First-principles data

Task: estimate the r²SCAN result for NaYRuH<sub>6</sub> (F-43m, cubic).
Answer: distance to the next valence band 0.00 eV

Task: estimate the r2SCAN+rVV10 result for Zn<sub>5</sub>Te<sub>4</sub>Se (P3m1, trigonal).
Answer: distance to the next valence band 0.00 eV

Task: estimate the r²SCAN result for ThHfFe<sub>2</sub>H<sub>6</sub> (R-3m, rhombohedral).
Answer: distance to the next valence band 0.11 eV

Q: What does r²SCAN give for ErHO (F-43m, cubic)?
A: The distance to the next valence band is 2.41 eV.

Task: estimate the r²SCAN result for KCdPO<sub>4</sub> (Cmcm, orthorhombic).
Answer: distance to the next valence band 0.00 eV

Task: estimate the r2SCAN+rVV10 result for CH<sub>3</sub>N<sub>2</sub>ORb (Pbca, orthorhombic).
Answer: distance to the next valence band 0.00 eV

Task: estimate the r2SCAN+rVV10 result for C8H10BaN4O8 (P-1).
Answer: distance to the next valence band 0.00 eV

Task: estimate the r²SCAN result for matteuccite (NaHSO<sub>4</sub>·H<sub>2</sub>O).
Answer: distance to the next valence band 0.00 eV